compound & symmetry & system & theory & remark & result \\
\hline
Al2PAs & R3m & ε_biax = +0.75% in the (0001) plane & DFT-PBEsol & - & elastic strain energy 1.271 meV/atom; average in-plane stress (tensile positive) 1.264 GPa \\
Cs3PS3 & R3m & ε_[1-100] = +0.75%, uniaxial & MACE-MPA-0 (machine-learned potential) & - & elastic strain energy 0.053 meV/atom; σ (uniaxial, tension positive) 0.066 GPa \\
CsPbCO3F & P-6m2 & +1.5% biaxial strain in the (0001) plane & PBEsol+SOC & - & elastic strain energy 2.300 meV/atom; average in-plane stress (tensile positive) 1.351 GPa \\
Sc2InAlN4 & R3m & ε_biax = +0.75% in the (0001) plane & DFT-PBEsol & - & elastic strain energy 1.713 meV/atom; average in-plane stress (tensile positive) 3.603 GPa \\
Pb2SnSSe2 & P-3m1 & ε_biax = +2% in the (10-10) plane & vdW-DF2 & - & elastic strain energy 6.037 meV/atom; average in-plane stress (tensile positive) 1.495 GPa \\
chalcopyrite CuInSe2 & I-42d & ε_[110] = -1.6%, uniaxial & PET-MAD-S 1.6 (machine-learned potential) & - & elastic strain energy 1.107 meV/atom; σ (uniaxial, tension positive) -0.898 GPa \\
MgCdS2 & R3m & +0.75% biaxial strain in the (0001) plane & DFT-r2SCAN & - & elastic strain energy 0.756 meV/atom; average in-plane stress (tensile positive) 0.784 GPa \\
AlSn3Cu2 & Fmm2 & ε_[010] = -2.4%, uniaxial & MACE-MPA-0 (machine-learned potential) & - & elastic strain energy 1.842 meV/atom; σ (uniaxial, tension positive) -1.230 GPa \\
KSnH & Ama2 & ε_biax = -3% in the (001) plane & DFT (LDA) & doubtful: it relaxed to a cell whose proportions differ from the given one's by over 8% & elastic strain energy 6.242 meV/atom; average in-plane stress (tensile positive) -1.361 GPa \\
A15 V3Sn & - & ε_[110] = -1%, uniaxial & PET-MAD-S 1.6 (machine-learned potential) & - & elastic strain energy 0.638 meV/atom; σ (uniaxial, tension positive) -1.310 GPa \\
Cu2Ga2SeTe3 & C2 & ε_biax = -2.4% in the (001) plane & DFT-PBEsol & - & elastic strain energy 8.790 meV/atom; average in-plane stress (tensile positive) -2.352 GPa \\
Ca3SeC3 & Cmmm & +0.5% uniaxial strain along [010] & MS1 & - & elastic strain energy 0.218 meV/atom; σ (uniaxial, tension positive) 0.825 GPa \\
Sr2AlAsO6 & Fm-3m & +1% uniaxial strain along [111] & DFT-PBEsol & - & elastic strain energy 1.131 meV/atom; σ (uniaxial, tension positive) 3.598 GPa \\
cubic AlN & F-43m & ε_[110] = -2%, uniaxial & DFT-PBEsol & - & elastic strain energy 4.284 meV/atom; σ (uniaxial, tension positive) -6.577 GPa \\
rock-salt ZnO & Fm-3m & shear strain of +1.8% between the [110] and [001] directions & DFT-PBEsol & - & elastic strain energy 0.825 meV/atom; τ_shear 1.520 GPa \\
CdZn3Se3Te & Cm & ε_[001] = +1.5%, uniaxial & MACE-MPA-0 (machine-learned potential) & - & elastic strain energy 0.926 meV/atom; σ (uniaxial, tension positive) 0.754 GPa \\
SnGeSi & C2/m & ε_biax = -2.4% in the (100) plane & GFN1-xTB (tight binding) & - & elastic strain energy 10.75 meV/atom; average in-plane stress (tensile positive) -2.629 GPa \\
rock-salt MgSe & Fm-3m & -1% uniaxial strain along [111] & DFT-r2SCAN & - & elastic strain energy 0.767 meV/atom; σ (uniaxial, tension positive) -1.184 GPa \\
SnSi7 & P-4m2 & ε_biax = -0.5% in the (001) plane & GFN1-xTB (tight binding) & - & elastic strain energy 0.449 meV/atom; average in-plane stress (tensile positive) -0.593 GPa \\
BaO2 & Cmcm & ε_[010] = -1.2%, uniaxial & DFT-PBEsol & - & elastic strain energy 0.040 meV/atom; σ (uniaxial, tension positive) -0.050 GPa \\
GeSi5N8 & F-43m & ε_[111] = +1.6%, uniaxial & PET-OMat-S (machine-learned potential) & - & elastic strain energy 4.414 meV/atom; σ (uniaxial, tension positive) 10.20 GPa \\
TiMo7 & P4/mmm & ε_biax = -1% in the (001) plane & EAM (force field) & - & elastic strain energy 4.314 meV/atom; average in-plane stress (tensile positive) -4.404 GPa \\
SnTaNbO6 & Cm & ε_biax = +0.5% in the (001) plane & Hartree-Fock & doubtful: it relaxed to a cell whose proportions differ from the given one's by over 8% & elastic strain energy 0.541 meV/atom; average in-plane stress (tensile positive) 1.028 GPa \\
Pb2SeTe & P4/nmm & +2.4% biaxial strain in the (001) plane & DFT (LDA) & doubtful & elastic strain energy 15.03 meV/atom \\